Calculated properties

| Formula | Symmetry | System | Functional | Remark | Result |
|---|---|---|---|---|---|
| Sr2ScWO6 | R-3 | - | r²SCAN+U | - | energy above hull 0.0 meV/atom; density 6.42 g/cm³ |
| SrTeSe2 | Pm | holes | r²SCAN + SOC | The undoped crystal's own electrons and holes change the coefficient by 10 μV/K or more up to 10¹⁸ per cm³ at 600 K and up to 10¹⁹ at 900 K, and the second set's often at heavier doping and lower temperature too. Those values, of which some even have their sign reversed, hang on the gap, and on giving electrons and holes the same relaxation time. r2SCAN usually makes a gap too narrow. HSE06 gives these bands a gap of 0.78 eV | highest power factor over relaxation time (with a coefficient of at least 100 microvolt per K, 300 K) 4.9 ×10¹⁰ W/(m K² s) |
| Ca₃Rh(CN)₃ | P6₃/m | n-type conduction | HSE06 + SOC | - | highest power factor over relaxation time (300 K) 4.0 ×10¹⁰ W/(m K² s); highest power factor over relaxation time (600 K) 11 ×10¹⁰ W/(m K² s); highest power factor over relaxation time (900 K) 20 ×10¹⁰ W/(m K² s) |
| PrBS₃ | Pna2₁ | 600 K | DFT-r2SCAN | - | median free path (heat carriers) 13 nm; median speed (heat carriers) 2.6 km/s; median lifetime (heat carriers) 4.4 ps |
| quadruple perovskite TmCu₃Fe₄O₁₂ | - | - | r²SCAN+U | 4f levels left out | energy above hull 39 meV/atom; density 6.49 g/cm³; net moment without 4f moments 0.00 μB per formula unit |
| Ag₂GaBO₄ | I-4 | 300 K | DFT-r2SCAN | - | frequency below which heat is carried in 100 nm grains (50%) 57 cm-1; frequency below which heat is carried in 100 nm grains (90%) 196 cm-1 |
| AgScTiS₄ | Imma | - | DFT-r2SCAN | - | nearest neighbours (Ti–S) 2.43 Å; nearest neighbours (Ag–S) 2.48 Å; nearest neighbours (Sc–S) 2.56 Å |
| CaSn₅Te₆ | C2/m | - | r²SCAN+rVV10 | - | highest phonon frequency 178 cm-1; highest longitudinal phonon frequency at gamma 176 cm-1; mean phonon frequency 85 cm-1; Debye temperature of the mean phonon frequency 162 K; widest phonon gap 31 cm-1; zero point energy 15.7 meV/atom |
| ordered ZnSe₀.₅S₀.₅ | P3m1 | - | DFT-r2SCAN | - | powder d 8.04 pm/V; largest d with pump and harmonic polarised alike 17.2 pm/V; Miller ratio 0.071 pm/V |
| Ca2ScSbO6 | P21/c | holes | r²SCAN + SOC | - | Seebeck coefficient at 600 K (doping 1e+18 per cm³) 851 μV/K; Seebeck coefficient at 600 K (doping 1e+19 per cm³) 652 μV/K; Seebeck coefficient at 600 K (doping 1e+20 per cm³) 454 μV/K; Seebeck coefficient at 600 K (doping 1e+21 per cm³) 258 μV/K |
| HfNb3O6 | R-3 | - | DFT-r2SCAN | - | cohesive energy with spin-orbit coupling 7.11 eV/atom |
| Ba2Ge5Si3O18 | P-6 | - | DFT-r2SCAN | signs depend on the cell's orientation | second-harmonic coefficient (d22) 0.22 pm/V; second-harmonic coefficient (d11) 0.04 pm/V |